Calculated properties

dried amorphous SiO2, with strained, exposed Si and 1.4 free OH per nm², C atom (in C2F3O2; bonded to 2 O and C) of reacted CF3COOH (split into C2F3O2 (on Si) and H (on O)), coverage 0.69 per nm²; r2SCAN on r2SCAN+rVV10 geometries (remark: one small patch, and a learned potential made the glass; the surface is metastable, as it has a lower form; other products may be lower; less sure, as electrons probably drifted into a level that the hole pulls down); C Bader charge (core-hole state, incl. hole charge): 0.60 e; adsorbate's uptake of Bader electrons in response to core ionisation (overstates the charge transfer): 0.14
bare Mo(110), C atom (in C6H6N; bonded to H and 2 C, and to 2 Mo of the surface; one of 2 alike) of the adsorbed product of the step aniline → NHPh* + H* (aniline dissociates at a bond to H), coverage 0.89 per nm²; r2SCAN on r2SCAN+rVV10 geometries (remark: the product may have lower forms); C Bader charge (ground state): -0.17 e; C Bader charge (core-hole state, incl. hole charge): -1.25 e; adsorbate's uptake of Bader electrons in response to core ionisation (overstates the charge transfer): 0.82; range (max − min) of C 1s shifts over like atoms in the initial-state approximation: 0.05 eV
Ru(0001) slab with an ordered (2×2) overlayer of O adatoms in threefold hcp positions (¼ monolayer), C atom (in C6H6, which has no bond to the surface; bonded to H and 2 C; one of 6 alike) of reacted Mo(C6H6)2 (split into C6H6Mo (on O and Ru) and C6H6 (with no bond to the surface)), coverage 0.99 per nm²; r2SCAN on r2SCAN+rVV10 geometries (remark: other products may be lower; a charge-transfer final state, so the main line may lie higher); C Bader charge (core-hole state, incl. hole charge): -1.25 e; adsorbate's uptake of Bader electrons in response to core ionisation (overstates the charge transfer): 0.67
Si(100)-(2×1), with one F on each dimer atom, C atom (bonded to H, N and C; one of 2 alike) of intact adsorbed pyridine, coverage 0.85 per nm²; r2SCAN on r2SCAN+rVV10 geometries (remark: at best metastable, as a reacted form is lower; less sure, as electrons probably drifted into a level that the hole pulls down); C Bader charge (core-hole state, incl. hole charge): -0.72 e; adsorbate's uptake of Bader electrons in response to core ionisation (overstates the charge transfer): 0.44
clean RuAl(110) surface, C atom (in C2H6Al; bonded to 3 H and Al, and to Ru of the surface) of reacted AlHMe2 (split into C2H6Al (on Ru) and H (on Ru)), coverage 1.00 per nm²; r2SCAN on r2SCAN+rVV10 geometries (remark: other products may be lower); C Bader charge (ground state): -0.53 e; C Bader charge (core-hole state, incl. hole charge): -1.27 e; adsorbate's uptake of Bader electrons in response to core ionisation (overstates the charge transfer): 0.61
hydroxylated monoclinic HfO2(-111), with 2.3 terminal OH and 2.3 bridging OH per nm², C atom (in C3H7Cl2Si; bonded to 2 H, C and Si) of reacted Si(nPr)Cl3 (split into C3H7Cl2Si (on Hf and O) and Cl (on Hf)), coverage 0.76 per nm²; r2SCAN on r2SCAN+rVV10 geometries (remark: other products may be lower); C Bader charge (ground state): -0.73 e; C Bader charge (core-hole state, incl. hole charge): -1.40 e; adsorbate's uptake of Bader electrons in response to core ionisation (overstates the charge transfer): 0.15
clean β-Si₃N₄(0001) surface, C atom (bonded to 3 H and C; C-C 1.52 Å) of intact adsorbed acetylacetone (enol), coverage 0.67 per nm²; r2SCAN on r2SCAN+rVV10 geometries (remark: the surface is metastable, as it has a lower form; at best metastable, as a reacted form is lower); C Bader charge (ground state): 0.00 e; C Bader charge (core-hole state, incl. hole charge): -1.11 e; adsorbate's uptake of Bader electrons in response to core ionisation (overstates the charge transfer): 0.26
clean TiN(100) surface, C atom (bonded to 3 H and Ga; one of 2 alike) of intact adsorbed GaMe3, coverage 0.86 per nm²; r2SCAN on r2SCAN+rVV10 geometries; C Bader charge (ground state): -0.41 e; range (max − min) of C 1s shifts over like atoms in the initial-state approximation: 0.09 eV
amorphous Al₂O₃ with 7.2 OH groups/nm², C atom (in C2H2; bonded to H and C, and to Al of the surface) of reacted C2H2 (turned into C2H3O (with OH from the slab, on Al)), coverage 0.90 per nm²; r2SCAN on r2SCAN+rVV10 geometries (remark: one small patch, and a learned potential made the glass; the surface is metastable, as it has a lower form; other products may be lower); C Bader charge (ground state): -0.38 e; C Bader charge (core-hole state, incl. hole charge): -1.40 e; adsorbate's uptake of Bader electrons in response to core ionisation (overstates the charge transfer): 0.30